{"compound": "the first intermediate in the aqueous cleavage of the Si-B bond of SiF3-BH3⁻ (a cluster model of boron-doped silicon) by water", "system": "3 further explicit waters, in pure water, associative path; at this point: adduct", "method": "B3LYP-D4/C-PCM", "internuclear distance of the scissile Si–B bond to the leaving group [Å]": 2.001, "d(Si–O) of the new bond [Å]": 1.737, "angle between the newly bound group and the leaving group at the reaction center [°]": 124}